Simulation summary

[phonons alone in PBEsol, with the spins held in order, at 300 K] Co4Fe3 (P4/mmm, no. 123): phonon-limited electron MFP at 300 K = 53.4 nm, ρph(300 K) = 2.81 μΩ cm
[phonons alone in PBEsol, with the spins held in order, at 300 K] Co5Fe11 (P4/mmm, no. 123): phonon-limited electron MFP at 300 K = 40.0 nm, ρph(300 K) = 3.79 μΩ cm